{"formula": "orthorhombic Rb₂TiF₅", "sg": "Immm, no. 71", "case": "(010)-oriented surface, 12.6 Å film", "xc": "PBEsol", "magnetic moment [μ_B/atom]": 0.1}